When imidazole adsorbed on dried amorphous SiO2, with strained, exposed Si and 1.4 free OH per nm² (molecular adsorbate, areal density 0.69 nm⁻²) is calculated with RPBE-D3//r2SCAN+rVV10 (remark: the same calculation in r2SCAN+rVV10 missed its lab check; one small patch, and a learned potential made the glass; the surface is metastable, as it has a lower form), the adsorption energy, negative when adsorption is favourable is -1.74 eV.